DFT results

HSE06 (partly with r2SCAN force constants) + T-matrix and Boltzmann transport run on beta-Ga2O3, point defect Sb_Ga, octahedral Ga site, charge +2, no free-carrier scattering, 1e20 defects/cm³ (remark: the same calculation in r2SCAN missed its lab check on dopants that give free carriers; the defect's scattering is probably a little low) finished: mean phonon-defect scattering rate (1.5 THz) = 1.1 ns⁻¹, mean phonon-defect scattering rate (2 THz) = 6.1 ns⁻¹, mean phonon-defect scattering rate (3 THz) = 29 ns⁻¹, mean phonon-defect scattering rate (4 THz) = 64 ns⁻¹, mean phonon-defect scattering rate (6 THz) = 55 ns⁻¹
r2SCAN + T-matrix and Boltzmann transport run on 4H-SiC [P63mc], Co on Si's site, 4H polytype, hexagonal (h) Si site, charge -2, 3 unpaired electrons, no free-carrier scattering, 1e20 defects/cm³ (remark: this method missed its lab check on dopants that give free carriers; the defect's scattering is probably a little low; leaves out scattering by the defect's spin or reorientation) finished: mean phonon-defect scattering rate (2 THz) = 0.19 ns⁻¹, mean phonon-defect scattering rate (3 THz) = 1.3 ns⁻¹, mean phonon-defect scattering rate (4 THz) = 7.9 ns⁻¹, mean phonon-defect scattering rate (6 THz) = 330 ns⁻¹, mean phonon-defect scattering rate (8 THz) = 93 ns⁻¹, mean phonon-defect scattering rate (12 THz) = 93 ns⁻¹
HSE06 (partly with r2SCAN force constants) + T-matrix and Boltzmann transport run on zinc-blende GeSi [F-43m], Bi on Ge's site, ordered model, charge +1, no free-carrier scattering, 1e20 defects/cm³ (remark: the same calculation in r2SCAN missed its lab check on dopants that give free carriers; the real, disordered material conducts heat much less well) finished: mean phonon-defect scattering rate (0.5 THz) = 0.038 ns⁻¹, mean phonon-defect scattering rate (1 THz) = 0.90 ns⁻¹, mean phonon-defect scattering rate (1.5 THz) = 12 ns⁻¹, mean phonon-defect scattering rate (2 THz) = 250 ns⁻¹, mean phonon-defect scattering rate (3 THz) = 55 ns⁻¹, mean phonon-defect scattering rate (4 THz) = 49 ns⁻¹
PBEsol (partly with r2SCAN force constants) + T-matrix and Boltzmann transport run on C [Fd-3m], point defect Mo_C, charge +1, 1 unpaired electron, no free-carrier scattering, 1e20 defects/cm³ (remark: the same calculation in r2SCAN missed its lab check on dopants that give free carriers; leaves out scattering by the defect's spin or reorientation; rough, as its electronic state depends on the k-points; sensitive to a small gap between the defect's levels) finished: mean phonon-defect scattering rate (4 THz) = 110 ns⁻¹, mean phonon-defect scattering rate (6 THz) = 380 ns⁻¹, mean phonon-defect scattering rate (8 THz) = 56 ns⁻¹, mean phonon-defect scattering rate (12 THz) = 140 ns⁻¹, mean phonon-defect scattering rate (16 THz) = 210 ns⁻¹, mean phonon-defect scattering rate (24 THz) = 130 ns⁻¹